formula & space group & system & theory & net spin moment of the cell [μB] & largest spin moment on one atom [μB] \\
\hline
Sc$_{2}$VO$_{5}$ & #82 & Sb$_{V}$ center (4-fold site), 1 out of 5 & DFT (r2SCAN) & 5 & 1.007 \\